First-principles data

MFM capacitor at V = 0 (film: Pca21 HfO₂ (001), both electrodes: Rh (110)), 8 cation planes thick, fcc Rh strained to fit the film, abrupt single-domain model, polarization counted from cubic fluorite, polarized from bottom to top, with one O moved from the film's outermost layer into the electrode at the bottom interface, one per 79 Å², neutral cell | r2SCAN+rVV10 (remark: not checked against measurements) | distance from the emptied site to the nearest Rh (after relaxation): 2.07 Å | distance from the emptied site to the nearest O (after relaxation): 2.48 Å | distance from the emptied site to the nearest Hf (after relaxation): 2.26 Å | distance from the moved O to the nearest Rh (after relaxation): 1.89 Å